r²SCAN+rVV10 predicts that the band of the Si-O stretch of OH bonded to Si (mixed with the bend of OH bonded to Si; motion of the slab's own bonds; the lower in wavenumber of 2 such; one mode per cell) at the reacting site after the step O-SiMe3* + AlMe3 → O-AlMe2* + SiMe4 (earlier: SiMe3(NMe2) binds at O-H and loses NMe2 as HNMe2) on α-cristobalite SiO2(101) with 4.9 single silanols per nm² (1.6 nm² cell) (remark: the product may have lower forms) has a mean length of the stretching bonds of 1.639 Å, a Cartesian force constant between the bond's two atoms (along the bond) of 24.8 eV/Å² and a share of the named motion in the band of 44 %.